First-principles data

When Cd5HgZn2Se8 in P3m1 (+2% uniaxial strain along [0001]) is calculated with DFT-PBE, the a-axis length is 4.277 Å, the c lattice constant is 28.90 Å, the ρ is 5.532 g/cm^3, the mean nearest-neighbour distance is 2.627 Å, the distance from cadmium to the closest atom in its first coordination shell is 2.668 Å and the d<sub>max</sub> from Cd to its first coordination shell is 2.707 Å.